First-principles data

When the P21/c monoclinic phase of HfO2 with La dopants on 3.12% of cation sites and P co-dopants on 3.12% (relaxed lattice parameters and positions (zero stress), one Hf30LaPO64 SQS, no configurational averaging) is calculated with DFT-PBEsol (remark: not checked against measurements), the computed energy gap (counting any defect levels) is 4.10 eV.
When Rh(acac)3 adsorbed on Rh(111) precovered with 3.2 C2H5 per nm² (1.57 nm² cell, acac: acetylacetonate) is calculated with rev-vdW-DF2 (remark: this method missed its lab check on clean surfaces), the adsorbate binding energy (negative = attractive) is -1.65 eV and the adsorption energy relative to that on the clean surface (positive = destabilized) is 0.79 eV.
We ran DFT (LDA) on layered hexagonal (held flat) AlN with Hf on 6.25% of the cation sites and compensating vacancies on 2.08% of the cation sites (clamped to the wurtzite phase's (0001) plane at -3% biaxial strain, one quasi-random Al44Hf3N48 cell) (remark: the same calculation in HSE06 missed its lab check) and found that its computed energy gap (counting any defect levels) is 2.68 eV.
We ran r2SCAN ΔSCF on r2SCAN+rVV10 geometries on an O atom (in C5H13AlO; bonded to C and Al, and to Si of the surface) of reacted AlMe2(OiPr) (turned into C5H14AlO2 (with OH from the slab, on Si)) on Si0.5Ge0.5(100) with Si–OH and Ge–H on every dimer, alternating sides along the dimer row (at a coverage of 0.82/nm²) (remark: its lab check passed, but had no case like this; one random arrangement of the alloy; other products may be lower) and found that its O 1s core-level binding energy (CLBE, from the surface's pre-adsorption vacuum level, aligned to one measured peak) is 536.99 eV.
When MoO2Cl2/fluorinated hexagonal La2O3(0001), 15.0 nm⁻² F (molecularly adsorbed at 0.83 per nm²) is calculated with RPBE-D3//r2SCAN+rVV10 (remark: not checked against measurements; one of several forms of this termination; the surface is metastable, as it has a lower form), the electronic adsorption energy ΔE_ads, exothermic negative is -0.69 eV.
We ran DFT-HSE06 on Al on Si's site with added H near the interface of nitrided SiO2 on the polar faces of 4H-SiC (interface 1 of nitrided SiO2 on Si-face 4H-SiC (0001), 0.5 Å into the 4H-SiC) (remark: one site in one model; a metastable level; this method missed its lab check) and found that its -1/-2 trap level above the valence band edge of 4H-SiC is 1.73 eV.
When a surface Hf atom (bonded to 6 O, and to Cl of the adsorbate; 1.1 Å below the adsorbate-free surface's top heavy atom) beside intact adsorbed ZrCl4 on bare monoclinic-phase HfO2 (001) substrate (at a coverage of 0.95/nm²) is calculated with PBEsol ΔSCF on r2SCAN+rVV10 geometries (remark: its lab check passed, but had no case like this; the surface is metastable, as it has a lower form; partly dissociated, with a bond stretched by over 18%; its calibration, in a metal, may not carry over; a bond of the surface opens; less sure for a transition metal in a compound), the Hf 4f7/2 core-level binding energy (CLBE, from the surface's pre-adsorption vacuum level, aligned to one measured peak) is 21.90 eV.
When one triplet O2 molecule in a-SiO_x with x = 1.75 (simulation cell: Si40O70) (guest in the most stable position of one cell, its centre 2.97 Å from the nearest atom of the empty glass, nearest guest–host pair O–O at 3.02 Å) is calculated with r2SCAN+rVV10 (remark: not checked against measurements; the glass is a bond-switching model; the search can miss sites where the gas takes an electron or reacts), the solution energy (relative to the free gas, negative if bound) is -0.30 eV and the zero-point energy correction to the solution energy is 0.02 eV.